Simulation summary

Formula, Space group, Method, Result
(21-34) ordered In1.5Al0.5O3 surface, No. 148, band alignment in G0W0 (on r²SCAN's bands), ionisation energy by G0W0 7.65 eV; electron affinity by G0W0 3.78 eV; margin for making hydrogen at pH 7 by G0W0 0.25 eV; margin for making oxygen at pH 7 by G0W0 2.40 eV; limiting margin for splitting neutral water by G0W0 at the most stable face 0.25 eV
(21-34) GaO6Sc3 surface, No. 148, band alignment in G0W0 (on r²SCAN's bands), ionisation energy by G0W0 7.61 eV; electron affinity by G0W0 at the most stable face 0.47 eV
(100) Cd5OS4 surface, No. 119, band alignment in G0W0 (on r²SCAN's bands), ionisation energy by G0W0 7.10 eV; electron affinity by G0W0 at the most stable face 5.16 eV
(01-12) F6GaTl surface, No. 148, band alignment in G0W0 (on r²SCAN's bands), ionisation energy by G0W0 12.84 eV; electron affinity by G0W0 6.32 eV